DFT results

Compound; Space group; System; Theory; Result
trigonal UCu2P2; P-3m1; (10-10) biaxial strain, ε_∥ = +2.25%, ε_⊥ = 0; r2SCAN; magnetization M 0.4 μB/atom
rhombohedral ZnInF6; R-3; uniaxially strained by -1.2% along [0001]; PBEsol; average volume per atom 14 Å³/atom
tetragonal LiCdBN2; I-4m2; lattice parameters set to LiMgBN2 values; r2SCAN; elastic stiffness constant C44 -27.69 GPa
InCrO2; C2/m; +1.5% biaxial strain in the (010) plane; WC; calculated band gap 0.0 eV